First-principles data

Q: What does r²SCAN+U give for VO2F (Pmn21)?
A: The total magnetic moment per atom is 0.00 μB per atom.